First-principles data

formula; case; method; remark; log10 of the rate constant in s⁻¹ from the adsorbed state at 300 °C; log10 of the rate constant in s⁻¹ from the adsorbed state at 400 °C
α-cristobalite SiO2(101) terminated by 4.9 non-geminal single silanol groups per nm²; "reaction O-SiHMe(OEt)* + O3 → O-SiMe(OEt)(OOOH)* (oxidant's insertion; following O-H* + SiHMe(OEt)2 → O-SiHMe(OEt)* + EtOH; the grafted Si is bonded to one O of the surface), 1.63 nm² cell"; transition-state theory on r²SCAN+rVV10; "not checked against measurements; one determinant describes ozone poorly"; 9.8; 10.1